DFT results

PBEsol on rescaled r2SCAN geometries run on W (Pm-3n), bound vacancy–carbon pair, lowest in energy of the symmetry-distinct W sites, C–W coordination number 6 (remark: not checked against measurements) finished: binding energy of interstitial C to the vacancy (positive if they attract, without zero-point energy) = 1.92 eV, binding energy of interstitial C to the vacancy (positive if they attract, with zero-point energy from r2SCAN) = 1.96 eV
r2SCAN+rVV10 on rescaled r2SCAN geometries run on Ni1 Si1 (Pnma), bound C–vacancy pair, with the vacancy on the Si site,, nearest neighbors of C: 5 Ni (remark: not checked against measurements) finished: binding energy of interstitial C to the vacancy (positive if they attract, without zero-point energy) = 1.62 eV, binding energy of interstitial C to the vacancy (positive if they attract, with zero-point energy from r2SCAN) = 1.66 eV